Q: What does transition-state theory on optB88-vdW//r2SCAN+rVV10 (no better than guessing on published processes) give for the initial uptake of bis(tert-butylimido)bis(dimethylamido)molybdenum after the inhibitor (dimethylamino)trimethylsilane (100 Pa; a layer with a one-molecule gap in each cell wherever it stays) on bare Mo(110) versus amorphous SiO2 with 4.1 OH per nm² (precursor at 10 Pa) (remark: r2SCAN+rVV10 missed its lab check on sticking probabilities; first steps on ideal surfaces, not a film's selectivity; one patch of a glass that a learned potential made; the slab has a lower form; this approach missed its lab check on selectivity; uptake on Mo(110) may be too high; uptake on SiO2 is rough)?
A: The log10 of the uptake rate ratio of Mo(110) to SiO2 at 150 °C is 0.0 and the log10 of the uptake rate ratio of Mo(110) to SiO2 at 250 °C is 0.8.